## Cu$_{2}$NiSc$_{3}$ (Cmmm, no. 65)
vdW-DF3-opt2 results
electronic density of states near the Fermi level (within about 0.2 eV): 0.705 states/eV per atom

## BaBiO$_{6}$V (P312, no. 149)
MS1 results
electron effective mass m*: 0.53 m_e

## BaF$_{3}$Rb (R3c, no. 161)
r2SCAN results
lowest zone-centre optic mode frequency (negative when imaginary): 76.33 cm^-1

## AgTlSnCl5F (P1)
r2SCAN results
mean nearest-neighbour distance of Cl: 2.453 Å

## AgAl$_{3}$CuPt (Pmm2, no. 25)
HSE06 results
mean atomic volume: 17.3 Å^3/atom

## In$_{5}$N$_{4}$Sb (I-4, no. 82)
PET-OMat-S (machine-learned potential) results
ΔE$_{f}$: 0.17 eV atom⁻¹

## La3YAl4S12 (Pm)
vdW-DF2 results
remark: doubtful: it includes the strain energy of another functional's geometry
ΔE$_{f}$: -1.85 eV atom⁻¹

## Ba$_{3}$OS$_{2}$ (P-3m1, no. 164)
r2SCAN results
remark: without LO-TO splitting
highest-frequency Γ mode without LO–TO splitting: 299 cm^-1

## AsCuO$_{4}$Pb (P-1, no. 2), +0.75% biaxial strain in the (001) plane
PBEsol results
remark: doubtful: a label or description may not fit the structure that was computed
average high-frequency dielectric constant: 4.796

## KNa2VSe4 (I-42m)
PET-MAD-S 1.6+D3(BJ) (machine-learned potential) results
mean atomic volume: 28.2 Å^3/atom

## ordered AuGaS$_{1.5}$Se$_{0.5}$ (P3m1, no. 156), at 3 GPa
optB88-vdW results
electronic density of states near the Fermi level (within about 0.2 eV): 0.395 states/eV per atom

## Br$_{5}$CaClCr (P1, no. 1)
r2SCAN results
largest single-site spin moment (m$_{max}$): 2.765 μB